DFT results

formula & space group & system & method & remark & result \\
\hline
Mg$_2$CdZn$_2$Se$_5$ & I$\bar{4}$m2 & - & DFT (r2SCAN) & - & V/N 25.3 Å^3/atom \\
LaZrAs & P4/nmm & (100) surface, 10.4 Å film & hybrid DFT (HSE06) & - & electron work function 3.19 eV \\
double perovskite Ba$_2$HoNbO$_6$(110) surface & - & 5.9 Å film & DFT (r2SCAN) & - & electron affinity χ 2.49 eV \\
Sr$_4$N$_2$BrI & R$\bar{3}$m & neutral Sr$_\text{i}$ defect, 32-atom cell, from the pure elements & BEEF-vdW & doubtful: it includes the strain energy of another functional's geometry & formation energy 5.45 eV \\